Crystal  Space group  Case  Functional  Remark  Result
LaScSbTe  #160  lattice parameters set to LaYSbTe values  HSE06  -  density of states N(E) averaged over approximately EF ± 0.2 eV 0.421 states/eV per atom; average Fermi velocity 5.965 10⁵ m/s
Ta2GeB  #194  -  r2SCAN  -  density of states N(E) averaged over approximately EF ± 0.2 eV 0.419 states/eV per atom
Mn2OsSi  #47  under biaxial strain of +2.4% in the (100) plane, other dimensions fixed  PBEsol  doubtful  density of states N(E) averaged over approximately EF ± 0.2 eV 0.508 states/eV per atom; average Fermi velocity 2.697 10⁵ m/s; spin polarization near EF 87.43 %; highest spin moment of any atom 2.824 μ_B; strain energy per atom 23.31 meV/atom; average in-plane normal stress (+ tensile, − compressive) 12.44 GPa
WCu4Al3  #139  -  r2SCAN  -  density of states N(E) averaged over approximately EF ± 0.2 eV 0.309 states/eV per atom
WPtGe  #129  -  HSE06  -  density of states N(E) averaged over approximately EF ± 0.2 eV 0.489 states/eV per atom
Cu3Au-type TiIr3  -  -  OFR2  -  density of states N(E) averaged over approximately EF ± 0.2 eV 0.686 states/eV per atom; average Fermi velocity 4.755 10⁵ m/s
CaZnAl4  #216  lattice parameters set to CaMgAl4 values  revTPSS  -  density of states N(E) averaged over approximately EF ± 0.2 eV 0.470 states/eV per atom
WPt2  Immm  +1% biaxial strain in the (001) plane  r2SCAN+D3(BJ)-ATM  -  density of states N(E) averaged over approximately EF ± 0.2 eV 0.538 states/eV per atom; average Fermi velocity 5.778 10⁵ m/s; strain energy per atom 5.762 meV/atom; average in-plane normal stress (+ tensile, − compressive) 6.004 GPa
PtCd3  Pmmm  -  TPSS  -  density of states N(E) averaged over approximately EF ± 0.2 eV 0.304 states/eV per atom; average Fermi velocity 10.26 10⁵ m/s
V2CuS4  #44  -  WC  -  density of states N(E) averaged over approximately EF ± 0.2 eV 0.684 states/eV per atom
VMnRu2  #123  -  PBEsol  -  density of states N(E) averaged over approximately EF ± 0.2 eV 0.659 states/eV per atom; average Fermi velocity 3.601 10⁵ m/s; spin polarization near EF 15.75 %; Voigt–Reuss–Hill shear modulus 114.7 GPa; isotropic Young's modulus in the Voigt–Reuss–Hill (VRH) scheme 299.6 GPa; C11 421.2 GPa
SnGeSi  #164  -  SCAN+rVV10  -  density of states N(E) averaged over approximately EF ± 0.2 eV 0.031 states/eV per atom